Calculated properties

Crystal & Symmetry & Functional & Formation enthalpy [eV atom⁻¹] \\
\hline
MnPd3Ge2 & Pmc21 & r2SCAN & -0.4 \\
Y$_3$Ni$_4$Zn$_2$ & Amm2 & r²SCAN+rVV10 & -0.4 \\
CaPdGa & Pnma & r2SCAN & -0.8 \\
Li3AuO3 & P42/mnm & r2SCAN & -1.5 \\
AgZn$_2$GaS$_4$ & I$\bar{4}$ & r2SCAN & -0.8 \\
Ti$_5$Nb$_3$ & P4/mmm & PBEsol & 0.1 \\
YCu4Zn4Ga4 & I4/mmm & r2SCAN & -0.3 \\
Tl$_2$GeO$_3$ & Cmc2$_1$ & r2SCAN & -1.3 \\